{"formula": "the gas-phase ligand exchange ReF6 + Al(CH3)2Cl → ReClF5 + Al(CH3)2F", "xc": "ωB97X-D3(BJ)", "transition-state entropy at 298 K and 1 bar (relative to the separated reactants, doublet path, step 1 of 2) [J/(mol K)]": -185.7, "zero-point contribution to the transition-state enthalpy (relative to the separated reactants, doublet path, step 1 of 2) [kJ/mol]": 8.2}
{"formula": "monoclinic zirconium dioxide", "sg": "P2₁/c, #14", "case": "Ba at the Zr position, spin-1/2 center with charge -1 and roughly C1 symmetry", "xc": "r2SCAN on HSE06 geometries", "remark": "this charge is never the stable one", "sum of Ba atomic spin populations [electrons]": 0.02, "sum of O atomic spin populations [electrons]": 1.00, "sum of Zr atomic spin populations [electrons]": -0.03}
{"formula": "pristine CoSi₂(111) terminated by a complete Si–Co–Si triple layer", "case": "surface Co atom (bonded to 7 Si, and to Cl of the adsorbate; 0.5 Å below the adsorbate-free surface's top heavy atom) beside reacted GaCl3 (split into Cl2Ga (on Co and Si) and Cl (on Co and Si)), 0.91 nm⁻² coverage", "xc": "r2SCAN ΔSCF on r2SCAN+rVV10 geometries", "remark": "its lab check passed, but had no case like this; its calibration, in a metal, may not carry over; other products may be lower", "binding energy of the Co 2p3/2 photoemission line (zero at the Fermi level, calibrated using one measured line) [eV]": 778.32}
{"formula": "hydroxylated hexagonal La₂O₃(0001) (10.0 OH/nm²)", "case": "O atom (in C5H7O2; bonded to C, and to 2 La of the surface) of reacted acetylacetone (enol) (split into C5H7O2 (on La) and H (on O)), 0.83 nm⁻² coverage", "xc": "HSE06 ΔSCF on r2SCAN+rVV10 geometries", "remark": "its lab check passed, but had no case like this; one of several forms of this termination; the surface is metastable, as it has a lower form; other products may be lower; a little less sure, as it converged slowly", "BE(O 1s) relative to E_vac of the surface prior to adsorption (single-line experimental calibration) [eV]": 535.27}
{"formula": "the reaction Ru(CH3CH(CH2)CH3)Cl(CO)3* + H* → RuCl(CO)3* + CH3CH(CH3)CH3* on Al/Ru-terminated RuAl(110)", "xc": "harmonic transition-state theory on r2SCAN+rVV10//rev-vdW-DF2", "remark": "the same calculation in rev-vdW-DF2 missed its lab check on barriers; a ligand is bound by another atom than usual; a much lower path may exist; the slab's lower magnetic state isn't used", "log10 k_fwd (s⁻¹ per site, unit coverages) at 200 °C": -6.0, "log10 k_fwd (s⁻¹ per site, unit coverages) at 300 °C": -2.4, "log10 k_fwd (s⁻¹ per site, unit coverages) at 400 °C": 0.0}
{"formula": "amorphous indium gallium oxide with an atomic In:Ga ratio of 1:2", "case": "O atom (bonded to 2 In and 1 Ga; 3.08 Å from the defect) at an O vacancy holding one H (charge +1; as H on metal; the missing O was bonded to 1 In and 2 Ga; nearest metals Ga at 1.7 Å, In at 2.2 Å, Ga at 2.4 Å, In at 3.2 Å and Ga at 3.6 Å)", "xc": "r2SCAN", "remark": "such values missed their lab check; a learned potential made the glass", "¹⁷O quadrupole coupling C_Q (eQV_zz/h) [MHz]": 5.08, "EFG asymmetry parameter η": 0.74}
{"formula": "outward B diffusion at Mo(111)", "case": "1.9 B/nm², most stable site at 2.15–4.3 Å depth → most stable site at depth ≤ 2.15 Å", "xc": "BEEF-vdW on rescaled rev-vdW-DF2 geometries", "remark": "not checked against measurements", "E_a (overall, without ZPE) [eV]": 1.49}
{"formula": "bare α-Al2O3(0001)", "case": "surface Al atom (bonded to 3 O, and to C of the adsorbate; 0.4 Å above the adsorbate-free surface's top heavy atom) beside intact adsorbed CH2, coverage 0.73 per nm²", "xc": "PBEsol ΔSCF on r2SCAN+rVV10 geometries", "remark": "its calibration, in a metal, may not carry over", "BE(Al 2p3/2) relative to E_vac of the surface prior to adsorption (single-line experimental calibration) [eV]": 78.26}
{"formula": "amorphous In-Ga-Zn-O (In:Ga:Zn = 3:1:1)", "case": "O atom (bonded to 4 In; 3.56 Å from the defect) at an O vacancy (charge 0; the missing O was bonded to 1 In and 2 Ga; nearest metals In at 1.5 Å, Ga at 1.6 Å, Ga at 2.4 Å, Zn at 2.7 Å and In at 3.4 Å)", "xc": "r2SCAN", "remark": "not checked against measurements; a learned potential made the glass; with the core hole its sign may differ", "initial-state oxygen 1s core-electron binding energy minus its mean value in the film without defects [eV]": 0.33, "initial-state O 1s core-level binding energy shift relative to the same atom in the defect-free structure [eV]": 0.17}
{"formula": "Mg2/Rh(111)", "case": "most stable of the structures adsorbed flat", "xc": "PBEsol", "shortest intracluster Mg–Mg distance [Å]": 3.33, "shortest interatomic distance to Rh in the surface [Å]": 2.57, "Q_Bader of the cluster [e]": 2.36, "sum of the Hirshfeld spin moments of the cluster atoms [μB]": 0.0, "cluster adhesion energy referenced to the unrelaxed gas-phase cluster in its supported shape (positive means bound) [eV]": 5.20}
{"formula": "amorphous ZrF₄", "case": "reaction Zr* + 4 F* + 2 HI(g) → Zr vacancy + ZrF2I2(g) + 2 HF(g) at a top Zr atom (originally bonded to 6 F), in-plane supercell area: 1.39 nm2", "xc": "ωB97M-V//r2SCAN+rVV10", "remark": "r2SCAN+rVV10 missed its lab check on which materials etch; one site of one small amorphous model", "energy change of the overall reaction per etched atom [eV]": 3.69}
{"formula": "Mn diffusion along the coincidence-site-lattice interface between Rh(111) and Al-terminated α-Al₂O₃(0001)", "case": "3:1 supercell match, relative rotation 30°, with the strain (-2.2% and -2.2%) applied to Al₂O₃", "xc": "PBEsol", "remark": "the same calculation in r2SCAN missed its lab check; an idealized interface; the cell's two interfaces act on each other across the thin layer", "energy change on segregation from the lowest-energy site in bulk Rh (negative if energetically favourable) [eV]": -0.20}